Computed values

formula, space group, system, theory, remark, result
B3 MgSe, -, Se_{i} center, r2SCAN+rVV10 with HSE06 band edges, -, FWHM at 300 K of the luminescence from electron capture by a centre of charge +1 0.37 eV
AgAlTeSe, Cc, "(11-1) surface, ending in Te over Al, from the bulk band edges", HSE06, -, IP 6.00 eV
BaSi6ON8, "Imm2, No. 44", C_{O} center, HSE06, -, (−1/−2) CTL above the VBM 3.43 eV; (−1/−2) CTL below the CBM 2.19 eV
barium lanthanum zinc oxide (BaLa2ZnO5), "I4/mcm, No. 140", V_{Ba} center, r2SCAN with HSE06 band edges, further charges may be stable, number of unpaired electrons in the +2 charge state 0.00; number of unpaired electrons in the -1 charge state 1; number of unpaired electrons in the -2 charge state 0.00
BiGaF6, R-3, "(11-20) surface, ending in F over 2 F", r²SCAN, -, directionally averaged tensile surface stress 0.0 N/m
orthorhombic PbO, -, "C_{O} center, growth conditions giving the lowest defect formation energy", r2SCAN+rVV10 with HSE06 band edges, -, defect formation energy at mid-gap 3.12 eV
ferroelectric orthorhombic HfO2, -, (Mg_{Hf} + Ta_{Hf}) complex, HSE06, the host may rearrange around Mg_Hf–Ta_Hf(+1), (+1/−1) CTL above the VBM 1.22 eV; (+1/−1) CTL below the CBM 4.87 eV
barium calcium telluride (Ba2CaTe3), "P-3m1, No. 164", "(10-10)-oriented surface, top layer Te (out of BaTe), then Ba (out of BaTe) and CaTe, from the bulk band edges", r2SCAN+rVV10, -, electron affinity (EA) 4.05 eV
hexagonal La2O3, -, (Ge_{La} + O_{i}) complex, PBE0, -, "association energy ((Ge_{La}–O_{i})^+2 from Ge_{La}^+1 + O_{i}^+1, energy cost of separating the pair) 0.32 eV; association energy ((Ge_{La}–O_{i})^+1 from Ge_{La}^+1 + O_{i}^0, energy cost of separating the pair) -0.03 eV; association energy ((Ge_{La}–O_{i})^-1 from Ge_{La}^+1 + O_{i}^-2, energy cost of separating the pair) 1.18 eV"
Mg2CdTe3, Cc, "F on Te's site, site 4a at 0.37 0.09 0.12, in the growth that favours it most", r2SCAN+rVV10 with HSE06 band edges, -, defect formation energy at mid-gap 1.71 eV
sodium magnesium sulfide (Na6MgS4), "P63mc, No. 186", -, r2SCAN with HSE06 band edges, -, p-type limit of E_F − E_V 0.76 eV; n-type pinning energy below the conduction band minimum -0.16 eV
gallium arsenide (GaAs), -, (As_{Ga} + V_{Ga}) complex, HSE06, As_Ga–v_Ga can rearrange into a lower defect, total magnetization for charge state q = 0 1 μB; total magnetization for charge state q = -1 0 μB; total magnetization for charge state q = -2 1 μB
barium titanium oxide (Ba2Ti3O8), "C2/m, No. 12", "(110)-oriented surface, top layer O, then O and BaTi", r²SCAN, -, directionally averaged tensile surface stress 1.1 N/m
barium zirconium titanium oxide (Ba2ZrTiO6), "Fm-3m, No. 225", F_{O} center, r2SCAN with HSE06 band edges, further charges may be stable, (+1/0) CTL above the VBM 3.66 eV; (+1/0) CTL below the CBM 0.20 eV
Ba-Bi compound Ba2Bi3, "Immm, No. 71", "(001)-oriented surface, top layer Ba, then 3 Bi", r2SCAN+rVV10, -, vertical relaxation of surface barium (negative towards the centre of the slab) -0.36 Å
calcium gallium phosphide (Ca3Ga2P4), "C2/c, No. 15", Ca_{Ga} center, HSE06, -, (0/−1) CTL above the VBM 0.01 eV; (0/−1) CTL below the CBM 1.67 eV